First-principles data

1. bare Al(111) following oxygen adsorption, 4.8 × 10¹⁴ cm⁻² O added, reaction H2O(g) → O(surface) + H2(g), 0.83 nm^2 surface supercell: rev-vdW-DF2//r2SCAN+rVV10 (remark: r2SCAN+rVV10 missed its lab check) mean reaction energy (from zero up to this coverage) -2.20 eV
2. HBr/Si(100) at a coverage of 1.7 HBr per nm², starting from the clean p(2×2) buckled-dimer surface, reaction HBr(g) → HBr(surface, split or whole), 1.18 nm^2 surface supercell: rev-vdW-DF2//r2SCAN+rVV10 (remark: r2SCAN+rVV10 missed its lab check on metals) mean reaction energy (from zero up to this coverage) -2.76 eV, mean reaction energy (from 0.8 per nm² up to this coverage) -2.80 eV
3. initially bare amorphous HfO2 slab with 5.0 O/nm² removed and 2 Cl added in place of each, reaction O(surface) + Cl2(g) → 2 Cl(surface) + 1/2 O2(g), 1.20 nm^2 surface supercell: r2SCAN+rVV10 (remark: not checked against measurements; a rebuilt layer, which a real surface needn't reach; one patch of a glass that a learned potential made) mean reaction energy (from zero up to this coverage) -0.89 eV
4. bare Cu(100) following chlorine adsorption, 1.0 × 10¹⁴ cm⁻² Cl added, reaction HCl(g) → Cl(surface) + 1/2 H2(g), 1.01 nm^2 surface supercell: rev-vdW-DF2//r2SCAN+rVV10 (remark: r2SCAN+rVV10 missed its lab check) mean reaction energy (from zero up to this coverage) -1.21 eV